Within vdW-DF2, TiF4 adsorbate on a clean CoSi2(111) substrate ending in a Si/Co/Si trilayer (coverage 0.91 per nm², intact) is found to have a d_min(Ti_ads-Co_surf) of 2.50 Å.